Computed values

Formula, Space group, Case, Method, Result
NbRuCu, "I4mm, No. 107", -, optB88-vdW, E_form -0.1 eV/atom
YTiB₄, "Pmmm, No. 47", superlattice with 1/1 periodicity, DFT (r2SCAN), calculated band gap 0.0 eV
GaAlN₂, "R3m, No. 160", ε_biax = -1% in the (101̄0) plane, DFT (r2SCAN), calculated minimum direct band gap 3.131 eV
Ga₃Al₂P₂Sb₃, "R3m, No. 160", under +6.75% shear between [112̄0] and [11̄00], DFT (PBEsol), E_strained − E_unstrained 12.85 meV atom⁻¹; shear stress σ_s 2.444 GPa
BaScAgTe₃, "Cmcm, No. 63", -, r2SCAN+D3(BJ)-ATM, direction-averaged hole mass m_h (harmonic mean) 0.302 m_0
NiMoP₂, "P6₃/mmc, No. 194", -, vdW-DF2, E_form -0.4 eV/atom
Ba2ScAgO4, P4/mmm, -, hybrid DFT (HSE06), calculated minimum direct band gap 3.364 eV
GeSi₁₀C, "P3m1, No. 156", +1.5% biaxial (112̄0) strain at constant perpendicular cell length, DFT (r2SCAN), nearest-neighbor distance averaged over all atoms 2.263 Å; distance from carbon to the closest atom in its first coordination shell 1.924 Å; distance from C to its farthest first-shell neighbor 1.924 Å
Y₂Ir₂In, "Immm, No. 71", ε_biax = +1.5% in the (100) plane, MS-PBEl, calculated band gap 0.0 eV
MgCdF₄, "I4₁md, No. 109", -, DFT (r2SCAN), conduction-band effective mass 0.52 m_0
MgCu2SnTe4, I-42m, -, hybrid DFT (HSE06), calculated minimum direct band gap 0.984 eV; direction-averaged hole mass m_h (harmonic mean) 0.223 m_0
Cs₂AsNO₆, "Pmm2, No. 25", -, DFT (PBEsol), conduction-band effective mass 0.83 m_0